DFT results

When a Zn atom (bonded to 4 O; 3.93 Å from the defect) at interstitial H (charge -1; as a hydroxyl; nearest metals Zn at 2.2 Å, Zn at 2.2 Å, Zn at 2.6 Å, In at 2.7 Å and In at 2.9 Å) in amorphous In-Zn oxide (In:Zn = 1:2) is calculated with HSE06 on r2SCAN geometries (remark: such values missed their lab check; a learned potential made the glass; it may ionize in a larger cell; metals trap two of the electrons, and in HSE06 such forms are almost never as stable as charge +1), the zinc-67 quadrupolar coupling C_Q is 17.7 MHz. We ran LAK on r2SCAN geometries on a Zn atom (bonded to 5 O; to 4 O without the defect; 2.73 Å from the defect) at interstitial H (charge +1; as a hydroxyl; nearest metals Zn at 2.4 Å, Zn at 2.5 Å, Zn at 2.5 Å, Zn at 2.6 Å and Zn at 2.6 Å) in a-In-Zn-O (cation ratio In:Zn = 1:5) (remark: such values missed their lab check; a learned potential made the glass; includes a lasting rearrangement of the glass) and found that its zinc-67 quadrupolar coupling C_Q is 16.3 MHz.